Computed values

Task: estimate the r²SCAN result for LaRu2Al3 (space group Cmcm).
Answer: reflectivity (450 nm) 43 %, reflectivity (550 nm) 50 %, reflectivity (633 nm) 57 % and reflectivity (650 nm) 58 %

Task: estimate the r²SCAN result for As5PY6 (space group C2/m).
Answer: reflectivity (450 nm) 35 %, reflectivity (550 nm) 35 %, reflectivity (633 nm) 37 % and reflectivity (650 nm) 37 %

Task: estimate the r²SCAN result for YPd7Ga2 (space group I4/mmm).
Answer: reflectivity (450 nm) 53 %, reflectivity (550 nm) 60 %, reflectivity (633 nm) 59 % and reflectivity (650 nm) 59 %

Q: What does r²SCAN give for Ca2FO6Ta2 (space group Fd-3m)?
A: The reflectivity (450 nm) is 14 %, the reflectivity (550 nm) is 12 %, the reflectivity (633 nm) is 11 % and the reflectivity (650 nm) is 11 %.

Q: What does r²SCAN give for Hf6Ni2S (space group C2/m)?
A: The reflectivity (450 nm) is 47 %, the reflectivity (550 nm) is 51 %, the reflectivity (633 nm) is 50 % and the reflectivity (650 nm) is 50 %.

Task: estimate the r²SCAN result for ScRh4CuIn2 (space group P4/mmm).
Answer: reflectivity (450 nm) 50 %, reflectivity (550 nm) 55 %, reflectivity (633 nm) 55 % and reflectivity (650 nm) 55 %

Task: estimate the r²SCAN result for AlIr5Mg2P2 (space group P4/mbm).
Answer: reflectivity (450 nm) 48 %, reflectivity (550 nm) 55 %, reflectivity (633 nm) 56 % and reflectivity (650 nm) 56 %

Q: What does r²SCAN give for AlMn5V4 (space group P4/mmm)?
A: The reflectivity (450 nm) is 47 %, the reflectivity (550 nm) is 47 %, the reflectivity (633 nm) is 48 % and the reflectivity (650 nm) is 49 %.

Q: What does r²SCAN give for FeRhSi (space group P4/nmm)?
A: The reflectivity (450 nm) is 56 %, the reflectivity (550 nm) is 53 %, the reflectivity (633 nm) is 54 % and the reflectivity (650 nm) is 55 %.

Task: estimate the r²SCAN result for Y2PtAl6Ge4 (space group R-3m).
Answer: reflectivity (450 nm) 43 %, reflectivity (550 nm) 52 %, reflectivity (633 nm) 52 % and reflectivity (650 nm) 50 %

Q: What does r²SCAN give for Al12Si (space group Im-3)?
A: The reflectivity (450 nm) is 92 %, the reflectivity (550 nm) is 91 %, the reflectivity (633 nm) is 92 % and the reflectivity (650 nm) is 92 %.

Task: estimate the r²SCAN result for Sc8C3S4F (space group R-3m).
Answer: reflectivity (450 nm) 29 %, reflectivity (550 nm) 31 %, reflectivity (633 nm) 25 % and reflectivity (650 nm) 23 %